Computed values

When O adatom on the Rh(111) surface with an initial O areal density of 7.6 nm⁻² (1.57 nm² cell) is calculated with rev-vdW-DF2 (remark: the search may have missed a lower arrangement of the layer), the shortest bond from adsorbate O to surface Rh is 1.97 Å.